1. α-cristobalite SiO2(101) slab bearing 4.9 single silanols (≡Si-OH) per square nanometer of surface, band of the symmetric La-O stretch of OH bonded to La (one mode per cell) at the reacting site before the step La-O-H* + Hf(NMe2)4 → La-O-Hf(NMe2)3* + HNMe2 (earlier: LaCp3 binds at O-H and loses Cp as CpH, then H2O replaces the grafted group's Cp with OH, releasing CpH (twice)), 1.6 nm² supercell: r²SCAN+rVV10 (remark: other bonds also changed, which the equation doesn't show) mean bond length ⟨r⟩ of the stretching bonds 2.222 Å, Cartesian force constant of the bonded pair projected onto the bond axis 10.0 eV/Å²
2. amorphous InGaZnO4 with 6.9 OH per nm², band of the O-H stretch of weakly hydrogen-bonded OH bonded to Ga (one mode per cell) at the reacting site before the step O-H* + O-AlMe2* → (O)2AlMe* + CH4 (earlier: AlMe3 monomer binds at O-H and loses Me as CH4), 1.2 nm² cell: r²SCAN+rVV10 (remark: one small patch, and a learned potential made the glass) mean bond length ⟨r⟩ of the stretching bonds 0.964 Å, H···C hydrogen-bond length 2.48 Å
3. hydroxylated α-Al2O3(0001), with 15.3 bridging OH per nm², band of the O-H stretch of weakly hydrogen-bonded OH bonded to two Al (one mode per cell) at the reacting site after the step O-H* + MoOCl4 → O-MoOCl3* + HCl, 1.4 nm² cell: GGA-PBEsol (remark: the product may have lower forms) mean bond length ⟨r⟩ of the stretching bonds 0.980 Å
4. pristine (010) face of beta-Ga2O3, band of the symmetric Si-C stretch of CH3 bonded to Si (one mode per cell) at the reacting site after the step SiMe3(NMe2) → SiMe3* + NMe2*, 1.4 nm² supercell: rev-vdW-DF2 (remark: the product may have lower forms) mean bond length ⟨r⟩ of the stretching bonds 1.878 Å
5. bare β-Si3N4(0001), band of the N-C stretch of CH2 bonded to C and N (mixed with the rock of CH3 bonded to C; the 2nd highest in wavenumber of 4 such; one mode per cell) at the reacting site after the step Hf(NEtMe)4 → Hf(NEtMe)3* + NEtMe*, 1.5 nm² cell: rev-vdW-DF2 (remark: the product may have lower forms) mean bond length ⟨r⟩ of the stretching bonds 1.512 Å
6. Mo(110) covered by half a monolayer of O in 3-fold hollow sites with (2×1) periodicity, band of the C-H stretch of CH3 bonded to N (the higher in wavenumber of 2 such; one mode per cell) at the reacting site after the step SiMe3(NMe2) → SiMe3* + NMe2*, 1.1 nm² supercell: r²SCAN+rVV10 (remark: the product may have lower forms) mean bond length ⟨r⟩ of the stretching bonds 1.098 Å, Cartesian force constant of the bonded pair projected onto the bond axis 28.6 eV/Å²
7. hydroxylated monoclinic HfO2(-111) slab carrying 2.3 bridging and 2.3 terminal OH groups per square nanometer, band of the O-H stretch of OH bonded to Hf and Ru (one mode per cell) at the reacting site after the step O-H* + Ru(EtCp)(dmpd) → O-Ru(EtCp)* + Hdmpd (dmpd = 2,4-dimethylpentadienyl), 1.3 nm² supercell: r²SCAN+rVV10 (remark: the product may have lower forms) mean bond length ⟨r⟩ of the stretching bonds 0.959 Å, Cartesian force constant of the bonded pair projected onto the bond axis 50.3 eV/Å²
8. adsorbate-free Ir(111), band of the antisymmetric N-C stretch of CH3 bonded to N (mixed with the rock of CH3 bonded to N; the 2nd highest in wavenumber of 3 such; one mode per cell) at the reacting site after the step Ti(NMe2)4 → Ti(NMe2)3* + NMe2*, 1.0 nm² supercell: rev-vdW-DF2 (remark: the product may have lower forms) mean bond length ⟨r⟩ of the stretching bonds 1.473 Å
9. adsorbate-free Ru(0001), band of the antisymmetric C-H stretch of CH2 bonded to C and Zn (mixed with the antisymmetric C-H stretch of CH3 bonded to C; one mode per cell) at the reacting site before the step ZnEt* → Zn* + Et* (earlier: ZnEt2 dissociates at its bond to Et), 1.0 nm² supercell: rev-vdW-DF2 mean bond length ⟨r⟩ of the stretching bonds 1.104 Å
10. Si(100)-(2×1):H with one H bonded to each Si of every dimer, band of the antisymmetric C-H stretch of CH3 bonded to C (12 modes per cell) at the reacting site after the step Si-H* + Hf(NEt2)4 → Si-Hf(NEt2)3* + HNEt2, 1.2 nm² supercell: rev-vdW-DF2 (remark: the product may have lower forms) mean bond length ⟨r⟩ of the stretching bonds 1.102 Å
11. H/Si0.5Ge0.5(100)-(2×1) with two H per dimer (one on each atom), band of the N-C stretch of CH2 bonded to C and N (mixed with the N-C stretch of CH3 bonded to N; the higher in wavenumber of 2 such; 3 modes per cell) at the reacting site after the step Si-H* + Hf(NEtMe)4 → Si-Hf(NEtMe)3* + HNEtMe, 1.2 nm² supercell: rev-vdW-DF2 (remark: one random arrangement of the alloy; the product may have lower forms) mean bond length ⟨r⟩ of the stretching bonds 1.458 Å
12. bare (10-10) surface of wurtzite ZnO, band of the Mo-O stretch of O bonded to Mo and Zn (one mode per cell) at the reacting site after the step MoO2Cl2 → MoO2Cl* + Cl*, 1.3 nm² supercell: r²SCAN+rVV10 (remark: the product may have lower forms) mean bond length ⟨r⟩ of the stretching bonds 1.748 Å, Cartesian force constant of the bonded pair projected onto the bond axis 34.7 eV/Å²